{"compound": "Ti3SnC", "space_group": "Cmcm", "system": "neutral Ti vacancy (15-fold site), 30-atom cell", "method": "DFT-LDA", "density of states within about 0.4 eV of the Fermi level [states/eV per atom]": 0.753}
{"compound": "MgZnSnO4", "space_group": "Imma, No. 74", "method": "SevenNet-0 (machine-learned potential)", "volume [Å³/atom]": 12.2}
{"compound": "Ca2AuBi (110) surface", "space_group": "Fm-3m, No. 225", "system": "10.6 Å thick film", "method": "LAK", "electron affinity [eV]": 3.14}
{"compound": "Co3Si", "space_group": "P6_3/mmc, No. 194", "system": "In_{Co}, sublattice concentration 1/18", "method": "DFT (PBEsol)", "density of states within about 0.4 eV of the Fermi level [states/eV per atom]": 1.326}
{"compound": "Sr2ScO3Cl", "space_group": "P4/nmm", "system": "(100) surface, 8.1 Å film", "method": "hybrid DFT (HSE06)", "mean distance to the nearest neighbour [Å]": 2.268, "distance between the film's outermost nuclei [Å]": 6.723, "shortest distance between two atoms [Å]": 1.944}
{"compound": "CuSO4", "space_group": "P21/m", "system": "sheet, 1 layer", "method": "HISS", "remark": "not the ground state", "calculated band gap [eV]": 4.58}
{"compound": "Sr2Au4AlSn3", "space_group": "P-4m2, No. 115", "system": "V_{Au}⁰ (site 2 of 3), pure-element reservoirs, 30-atom supercell", "method": "WC", "remark": "doubtful: it includes the strain energy of another functional's geometry", "formation energy [eV]": 0.95}
{"compound": "Li2AgAsS4 (100) surface", "space_group": "I-42m, No. 121", "system": "11.1 Å thick film", "method": "GAM", "ionization energy [eV]": 6.00}
{"compound": "Ba3Ru2O7", "space_group": "I4/mmm, No. 139", "system": "V_{Ba}⁰ (12-fold site), pure-element reservoirs, 24-atom supercell", "method": "hybrid DFT (HSE06)", "remark": "doubtful: it includes the strain energy of another functional's geometry", "formation energy [eV]": 6.49}
{"compound": "Sr2ZnPAs", "space_group": "P2_1/m, No. 11", "method": "SOGGA", "hole mass (harmonic mean over directions) [m_e]": 0.131}
{"compound": "RbEuS2", "space_group": "R-3m, No. 166", "system": "As_{S}, sublattice concentration 1/14", "method": "DFT (PBEsol)", "substitution energy [eV]": 2.57}
{"compound": "HfSi2 (hafnium disilicide)", "system": "(0001) slab, ~11 Å thick, outermost Hf replaced by Nb", "method": "DFT-LDA", "calculated band gap [eV]": 0.00}
{"compound": "NaCrSe2", "space_group": "R3m", "system": "(11-20) surface, 5.6 Å film", "method": "hybrid DFT (HSE06)", "net magnetic moment [μB/atom]": 0.75}
{"compound": "CoSeBr", "space_group": "C2/m, No. 12", "system": "nanosheet, 4 monolayers", "method": "r2SCAN+rVV10", "mean distance to the nearest neighbour [Å]": 2.370, "height between the outermost atoms [Å]": 20.48, "mean spacing of the layers [Å]": 5.885}
{"compound": "Zn13AgTi14O42", "space_group": "R3, No. 146", "method": "r2SCANh", "calculated widest gap near the Fermi level [eV]": 2.804, "calculated gap between filled and empty levels [eV]": 0.000, "largest spin moment on one atom [μB]": 0.439}
{"compound": "Th2NAsO", "space_group": "P2/m, No. 10", "method": "DFT (PBEsol)", "mean electron effective mass [m_e]": 0.58}
{"compound": "AlB2-type chromium diboride", "space_group": "P6/mmm, No. 191", "system": "Sn_{Cr}, doped with 25% tin", "method": "DFT-LDA", "remark": "doubtful: the cells may be in different spin or electronic states, so their differences needn't come from the stated change", "density of states within about 0.4 eV of the Fermi level [states/eV per atom]": 0.601, "spin polarisation near the Fermi level [%]": 13.25, "net spin moment of the cell [μB]": 2.479, "largest spin moment on one atom [μB]": 1.246}
{"compound": "PtCu4 (101) surface", "space_group": "I4/mmm, No. 139", "system": "10.8 Å thick film", "method": "DFT (PBEsol)", "density of states within about 0.2 eV of the Fermi level [states/eV per atom]": 0.397}
{"compound": "Zn4STe3", "space_group": "R3m", "system": "neutral S vacancy, 32-atom cell, from the pure elements", "method": "DFT (r2SCAN)", "formation energy [eV]": 3.36}
{"compound": "TiCo6Al5", "space_group": "Cmmm, No. 65", "method": "DFT-LDA", "density of states within about 0.4 eV of the Fermi level [states/eV per atom]": 0.617}
{"compound": "Y5Si3", "space_group": "P63/mcm", "system": "Cd substituting for Si, 1 in 18", "method": "DFT (PBEsol)", "substitution energy [eV]": 1.83}
{"compound": "ordered Ba0.5Sr0.25Ca0.25Te", "space_group": "P2/m, No. 10", "method": "WC", "remark": "doubtful: it includes the strain energy of another functional's geometry", "formation energy [eV/atom]": -1.72}
{"compound": "La6AlSb2 (10-10) surface", "space_group": "P-62m, No. 189", "system": "14.7 Å thick film", "method": "HSE12", "calculated band gap [eV]": 0.00}
{"compound": "ScOBr (scandium oxybromide)", "system": "V_{O}⁰ in a sheet, simulation box of 24 atoms", "method": "BLYP", "electron affinity [eV]": 3.84}
{"compound": "Te (tellurium)", "space_group": "P2_12_12_1, No. 19", "system": "Bi_{Te} (site 2 of 4), sublattice concentration 1/32", "method": "DFT (PBEsol)", "calculated gap between filled and empty levels [eV]": 0.000}
{"compound": "Fe9Pt2Ni", "space_group": "P4/mmm, No. 123", "system": "Fe_{Ni}⁰, simulation box of 48 atoms", "method": "SOGGA", "density of states within about 0.4 eV of the Fermi level [states/eV per atom]": 1.180, "spin polarisation near the Fermi level [%]": -27.75, "net spin moment of the cell [μB]": 100.4, "largest spin moment on one atom [μB]": 2.663}
{"compound": "Mg4TiIn", "space_group": "Amm2", "method": "DFT (r2SCAN)", "net magnetic moment [μB/atom]": 0.39}
{"compound": "GeS2 (germanium(IV) sulfide)", "space_group": "P4_2/nmc, No. 137", "system": "Mn_{Ge}, sublattice concentration 1/8", "method": "rev-vdW-DF2", "net spin moment of the cell [μB]": 0.953, "largest spin moment on one atom [μB]": 0.798}
{"compound": "K3F2Br (100) surface", "space_group": "Immm, No. 71", "system": "6.4 Å thick film", "method": "hybrid DFT (HSE06)", "calculated smallest direct gap [eV]": 4.196}
{"compound": "Ti3ZnCN", "space_group": "P-3m1", "system": "neutral B interstitial, 48-atom cell", "method": "DFT (PBEsol)", "density of states within about 0.4 eV of the Fermi level [states/eV per atom]": 0.447}
{"compound": "Ti5Sn3", "space_group": "P6_3/mcm, No. 193", "system": "Cd_{Sn}, sublattice concentration 1/12", "method": "DFT-LDA", "remark": "doubtful: it includes the strain energy of another functional's geometry", "substitution energy [eV]": 1.37}
{"compound": "SrAg6In4", "space_group": "P3, No. 143", "method": "AM05", "density of states within about 0.4 eV of the Fermi level [states/eV per atom]": 0.386}